| Formula | Space group | Theory | Density of states within about 0.2 eV of the Fermi energy [states/eV per atom] | Spin polarization near the Fermi level [%] | Largest atomic spin magnetic moment [Bohr magnetons] |
|---|---|---|---|---|---|
| InMn2Rh3 | P4/mmm | BLYP | 0.629 | 70.99 | 3.411 |